First-principles data

CaTlRbCl<sub>4</sub> [I4mm, #107]
functional: r²SCAN+rVV10
average Bader charge of Rb: 0.88 e
average Bader charge of Tl: 0.79 e
average Bader charge of Ca: 1.57 e
average Bader charge of Cl: -0.81 e

Li10ZnP4S16 [P1]
functional: r2SCAN
average QTAIM atomic volume of Li: 3.8 Å³
average QTAIM atomic volume of Zn: 13.6 Å³
average QTAIM atomic volume of P: 10.3 Å³
average QTAIM atomic volume of S: 32.8 Å³

Rb2BrCl [R-3m]
functional: r²SCAN+rVV10
energy above the ground-state hull: 7 meV per atom
crystal binding energy relative to isolated atoms: 3.24 eV atom⁻¹
crystallographic density D<sub>x</sub>: 3.17 g/cc

TiRuRh2 [P4/mmm]
functional: r2SCAN
ε<sub>2</sub>^inter(3 eV): 28
ε<sub>2</sub>^inter(5 eV): 7.7

ScTiCu4Ga2 [P4/mmm]
functional: r2SCAN
average Bader charge of Sc: 1.49 e
average Bader charge of Ti: 1.36 e
average Bader charge of Cu: -0.61 e
average Bader charge of Ga: -0.20 e

Y6Ru5Ag [Immm]
functional: r2SCAN
minimum Y–Ru interatomic distance: 2.91 Å
minimum Y–Ag interatomic distance: 3.02 Å

PtRh<sub>2</sub>Ge [Cmcm, #63]
functional: r2SCAN
average QTAIM atomic volume of Rh: 14.7 Å³
average QTAIM atomic volume of Pt: 17.0 Å³
average QTAIM atomic volume of Ge: 11.1 Å³

CrBi<sub>2</sub>Tl<sub>3</sub>S<sub>6</sub> [C2/m, #12]
functional: HSE06
computed smallest direct band-gap energy E<sub>g</sub>,dir: 1.40 eV